DFT-r2SCAN predicts that TiRh2Ge2 (I4/mmm, no. 139) (+3% (001) biaxial strain) has a strain perpendicular to the (001) plane of -2.545 %. DFT-r2SCAN predicts that Ti3Co2Cu (P4/mmm, no. 123) (-1.5% (001) biaxial strain) has a strain perpendicular to the (001) plane of 1.611 %. DFT-r2SCAN predicts that Ba2MgF6 (I4/mmm, no. 139) (+0.75% (001) biaxial strain) has a strain perpendicular to the (001) plane of -0.764 %. DFT-r2SCAN predicts that Fr2AsCl5 (I4mm, no. 107) (+1.5% (001) biaxial strain) has a strain perpendicular to the (001) plane of -1.466 %. DFT-r2SCAN gives K3InBr4 (I4/mmm, no. 139) (+3.6% (001) biaxial strain) a strain perpendicular to the (001) plane of -0.978 %. DFT-r2SCAN gives Sc2InN3 (I4/mmm) (+0.75% biaxial strain in the (001) plane) a strain perpendicular to the (001) plane of -0.549 %. r²SCAN+rVV10 predicts that WOCl4 (I4, no. 79) (-0.5% (001) biaxial strain) has a strain perpendicular to the (001) plane of 0.097 %. DFT-r2SCAN gives MgCu2SiS4 (I-42m) (+1.5% biaxial strain in the (001) plane) a strain perpendicular to the (001) plane of -1.956 %. DFT-HSE06 predicts that CsLiMnTe2 (I-4m2) (+1.6% biaxial strain in the (001) plane) (remark: not the ground state) has a strain perpendicular to the (001) plane of -1.229 %. DFT-r2SCAN predicts that La2GeMoO8 (I-4) (+0.8% biaxial strain in the (001) plane) has a strain perpendicular to the (001) plane of -0.773 %. DFT-r2SCAN gives In2AlAsSb2 (I-4m2) (+3% biaxial strain in the (001) plane) a strain perpendicular to the (001) plane of -3.149 %. DFT-r2SCAN gives In2AlNAs2 (I-4m2, no. 119) (+1% (001) biaxial strain) a strain perpendicular to the (001) plane of -1.165 %. DFT-r2SCAN gives InGaN2 (I-42d) (+0.5% biaxial strain in the (001) plane) a strain perpendicular to the (001) plane of -0.634 %. DFT-r2SCAN gives chalcopyrite-type ZnSnSb2 (+3.6% (001) biaxial strain) a strain perpendicular to the (001) plane of -3.495 %. DFT-HSE06 gives chalcopyrite ZnSnN2 (-1% (001) biaxial strain) a strain perpendicular to the (001) plane of 1.140 %. DFT-r2SCAN gives ZrTiSi (I4/mmm, no. 139) (-1.2% (001) biaxial strain) a strain perpendicular to the (001) plane of 0.619 %.